Calculated properties

tetragonal ordered Ni3Ga0.75Al0.25 [P4/mmm] by DFT (r2SCAN) → Al 3p orbital occupancy per atom 2.4, occupied Al 3p band centre relative to E_F -4.34 eV
monoclinic CaCrLaMnO6 [Pc] by r2SCAN+U → Cr 3d orbital occupancy per atom 4.1, barycentre of the filled part of the Cr 3d band referenced to the valence band edge E_v -2.53 eV, O 2p orbital occupancy per atom 5.0, barycentre of the filled part of the O 2p band referenced to the valence band edge E_v -3.18 eV
orthorhombic intermetallic Y5RuAg2 [Pbam] by DFT (r2SCAN) → Y 4d orbital occupancy per atom 2.0, occupied Y 4d band centre relative to E_F -1.53 eV, Ru 4d orbital occupancy per atom 7.5, occupied Ru 4d band centre relative to E_F -1.96 eV, Ag 4d orbital occupancy per atom 9.7, occupied Ag 4d band centre relative to E_F -5.24 eV
C18H12CuN2O2 [P21/c] by r2SCAN+rVV10 → C 2p orbital occupancy per atom 2.7, barycentre of the filled part of the C 2p band referenced to the valence band edge E_v -5.50 eV, O 2p orbital occupancy per atom 4.8, barycentre of the filled part of the O 2p band referenced to the valence band edge E_v -4.01 eV
orthorhombic intermetallic FePt3 [Pmmn] by DFT (r2SCAN) → Fe 3d orbital occupancy per atom 6.4, occupied Fe 3d band centre relative to E_F -3.85 eV, Pt 5d orbital occupancy per atom 9.0, occupied Pt 5d band centre relative to E_F -3.54 eV
TlCaCl3 [Cmcm] by r2SCAN+rVV10 → Tl 6s orbital occupancy per atom 1.9, barycentre of the filled part of the Tl 6s band referenced to the valence band edge E_v -2.74 eV, Tl 6p orbital occupancy per atom 0.8, Cl 3p orbital occupancy per atom 5.7, barycentre of the filled part of the Cl 3p band referenced to the valence band edge E_v -1.69 eV
Zr2Nb3Si4 [P21/c] by DFT (r2SCAN) → Zr 4d orbital occupancy per atom 3.2, occupied Zr 4d band centre relative to E_F -2.64 eV, Nb 4d orbital occupancy per atom 4.5, occupied Nb 4d band centre relative to E_F -2.82 eV, Si 3p orbital occupancy per atom 2.8, occupied Si 3p band centre relative to E_F -3.78 eV
trigonal yttrium carbide Y2C [P-3m1] by r2SCAN+rVV10 → Y 4d orbital occupancy per atom 1.8, C 2p orbital occupancy per atom 3.4, occupied C 2p band centre relative to E_F -1.82 eV
LaMg2Ga [Cmcm] by DFT (r2SCAN) → Ga 4p orbital occupancy per atom 3.3, occupied Ga 4p band centre relative to E_F -1.95 eV
monoclinic intermetallic YMg9Pd3 [C2/m] by DFT (r2SCAN) → Y 4d orbital occupancy per atom 2.5, occupied Y 4d band centre relative to E_F -1.38 eV, Pd 4d orbital occupancy per atom 9.6, occupied Pd 4d band centre relative to E_F -3.16 eV
cubic nickel palladium sulfide Ni8PdS8 [Fm-3m] by DFT (r2SCAN) → Ni 3d orbital occupancy per atom 8.7, occupied Ni 3d band centre relative to E_F -2.51 eV, Pd 4d orbital occupancy per atom 9.0, occupied Pd 4d band centre relative to E_F -3.14 eV, S 3p orbital occupancy per atom 4.6, occupied S 3p band centre relative to E_F -5.29 eV
La2RhZn4Ga3 [P-4m2] by DFT (r2SCAN) → Zn 3d orbital occupancy per atom 9.9, occupied Zn 3d band centre relative to E_F -7.39 eV, Ga 4s orbital occupancy per atom 1.4, occupied Ga 4s band centre relative to E_F -6.54 eV, Ga 4p orbital occupancy per atom 2.9, occupied Ga 4p band centre relative to E_F -2.44 eV
tetragonal manganese palladium telluride Mn2Pd9Te [P4/mmm] by DFT (r2SCAN) → Mn 3d orbital occupancy per atom 5.4, occupied Mn 3d band centre relative to E_F -2.95 eV, Pd 4d orbital occupancy per atom 9.4, occupied Pd 4d band centre relative to E_F -2.71 eV, Te 5s orbital occupancy per atom 1.8, occupied Te 5s band centre relative to E_F -12.37 eV
monoclinic GeSe4Ta [C2/m] by r2SCAN+rVV10 → Ge 4s orbital occupancy per atom 1.6, occupied Ge 4s band centre relative to E_F -8.13 eV, Ge 4p orbital occupancy per atom 2.1, Ta 5d orbital occupancy per atom 3.6, Se 4p orbital occupancy per atom 4.4, occupied Se 4p band centre relative to E_F -2.99 eV
rhombohedral sodium gold telluride Na3AuTe2 [R-3c] by r2SCAN+rVV10 → Au 5d orbital occupancy per atom 9.8, barycentre of the filled part of the Au 5d band referenced to the valence band edge E_v -3.33 eV, Te 5s orbital occupancy per atom 1.8, barycentre of the filled part of the Te 5s band referenced to the valence band edge E_v -10.19 eV, Te 5p orbital occupancy per atom 5.0, barycentre of the filled part of the Te 5p band referenced to the valence band edge E_v -1.38 eV
Remeika phase Co4Sm3Sn13 by DFT (r2SCAN) → Sm 5d orbital occupancy per atom 2.3, occupied Sm 5d band centre relative to E_F -2.85 eV, Co 3d orbital occupancy per atom 8.1, occupied Co 3d band centre relative to E_F -1.68 eV, Sn 5s orbital occupancy per atom 1.5, occupied Sn 5s band centre relative to E_F -7.31 eV
WC-type HfS by DFT (r2SCAN) → Hf 5d orbital occupancy per atom 3.2, S 3p orbital occupancy per atom 4.5, occupied S 3p band centre relative to E_F -5.99 eV
monoclinic AuN4NaO12 [P21/c] by DFT (r2SCAN) → Au 5d orbital occupancy per atom 8.9, barycentre of the filled part of the Au 5d band referenced to the valence band edge E_v -3.27 eV, N 2p orbital occupancy per atom 1.8, barycentre of the filled part of the N 2p band referenced to the valence band edge E_v -7.60 eV, O 2p orbital occupancy per atom 4.4, barycentre of the filled part of the O 2p band referenced to the valence band edge E_v -3.15 eV
tetragonal intermetallic VRuRh2 [P4/mmm] by DFT (r2SCAN) → V 3d orbital occupancy per atom 3.8, occupied V 3d band centre relative to E_F -2.24 eV, Ru 4d orbital occupancy per atom 7.2, occupied Ru 4d band centre relative to E_F -2.78 eV, Rh 4d orbital occupancy per atom 8.2, occupied Rh 4d band centre relative to E_F -3.21 eV
LuPd3 [Pm-3m] by DFT (r2SCAN) → Lu 5d orbital occupancy per atom 2.0, occupied Lu 5d band centre relative to E_F -2.78 eV, Lu 4f orbital occupancy per atom 14, occupied Lu 4f band centre relative to E_F -4.20 eV, Pd 4d orbital occupancy per atom 9.3, occupied Pd 4d band centre relative to E_F -2.54 eV
hexagonal zirconium iron gallium germanide Zr3Fe3GaGe2 [P-62m] by DFT (r2SCAN) → Zr 4d orbital occupancy per atom 3.2, occupied Zr 4d band centre relative to E_F -2.17 eV, Fe 3d orbital occupancy per atom 6.7, occupied Fe 3d band centre relative to E_F -2.60 eV, Ga 4s orbital occupancy per atom 1.2, occupied Ga 4s band centre relative to E_F -7.25 eV
Ni2Rh6Pt [C2/m] by DFT (r2SCAN) → Ni 3d orbital occupancy per atom 8.7, occupied Ni 3d band centre relative to E_F -2.14 eV, Rh 4d orbital occupancy per atom 8.2, occupied Rh 4d band centre relative to E_F -3.05 eV, Pt 5d orbital occupancy per atom 8.9, occupied Pt 5d band centre relative to E_F -3.88 eV
monoclinic thallium copper selenide Tl5Cu14Se10 [C2/m] by DFT (r2SCAN) → Tl 6s orbital occupancy per atom 1.9, occupied Tl 6s band centre relative to E_F -5.47 eV, Tl 6p orbital occupancy per atom 1.0, Cu 3d orbital occupancy per atom 9.8, occupied Cu 3d band centre relative to E_F -2.56 eV, Se 4p orbital occupancy per atom 4.8
monoclinic bismuth iridium telluride BiIrTe [P21/c] by r2SCAN+rVV10 → Te 5s orbital occupancy per atom 1.8, occupied Te 5s band centre relative to E_F -12.39 eV, Te 5p orbital occupancy per atom 4.1, occupied Te 5p band centre relative to E_F -4.25 eV
tetragonal intermetallic Nd2Ni2In [P4/mbm] by DFT (r2SCAN) → In 5p orbital occupancy per atom 2.2, occupied In 5p band centre relative to E_F -2.04 eV
hexagonal lanthanum titanium arsenide La3TiAs5 [P63/mcm] by DFT (r2SCAN) → La 5d orbital occupancy per atom 2.0, La 4f orbital occupancy per atom 0.2, occupied La 4f band centre relative to E_F -1.58 eV, Ti 3d orbital occupancy per atom 2.8, occupied Ti 3d band centre relative to E_F -2.30 eV, As 4s orbital occupancy per atom 1.6
orthorhombic intermetallic Ag4Au8Ga [Pmm2] by DFT (r2SCAN) → Ag 4d orbital occupancy per atom 9.9, occupied Ag 4d band centre relative to E_F -4.52 eV, Au 5d orbital occupancy per atom 9.7, occupied Au 5d band centre relative to E_F -4.44 eV, Ga 4s orbital occupancy per atom 1.5, occupied Ga 4s band centre relative to E_F -6.26 eV
cubic K2N6NiO12Pb [Fm-3] by r2SCAN+U → Ni 3d orbital occupancy per atom 8.3, barycentre of the filled part of the Ni 3d band referenced to the valence band edge E_v -3.66 eV, N 2p orbital occupancy per atom 2.5, barycentre of the filled part of the N 2p band referenced to the valence band edge E_v -7.78 eV, O 2p orbital occupancy per atom 4.4, barycentre of the filled part of the O 2p band referenced to the valence band edge E_v -4.79 eV
cubic francium lithium lutetium chloride Fr2LiLuCl6 [Fm-3m] by r2SCAN+rVV10 → Lu 5d orbital occupancy per atom 1.8, Lu 4f orbital occupancy per atom 14, barycentre of the filled part of the Lu 4f band referenced to the valence band edge E_v -2.55 eV, Cl 3p orbital occupancy per atom 5.6, barycentre of the filled part of the Cl 3p band referenced to the valence band edge E_v -1.07 eV
tetragonal Ag3GeS4 [I-42m] by DFT (r2SCAN) → Ag 4d orbital occupancy per atom 9.7, occupied Ag 4d band centre relative to E_F -3.35 eV, Ge 4s orbital occupancy per atom 1.2, occupied Ge 4s band centre relative to E_F -10.39 eV, Ge 4p orbital occupancy per atom 2.2, S 3p orbital occupancy per atom 4.7
orthorhombic lanthanum scandium telluride LaSc2Te4 [Cmcm] by r2SCAN+rVV10 → La 5d orbital occupancy per atom 1.9, La 4f orbital occupancy per atom 0.2, occupied La 4f band centre relative to E_F -2.49 eV, Sc 3d orbital occupancy per atom 1.8, occupied Sc 3d band centre relative to E_F -3.29 eV, Te 5s orbital occupancy per atom 1.7
tetragonal intermetallic YCo4Zn8 [I4/mmm] by DFT (r2SCAN) → Y 4d orbital occupancy per atom 2.7, occupied Y 4d band centre relative to E_F -2.60 eV, Co 3d orbital occupancy per atom 8.0, occupied Co 3d band centre relative to E_F -2.25 eV, Zn 3d orbital occupancy per atom 10, occupied Zn 3d band centre relative to E_F -7.50 eV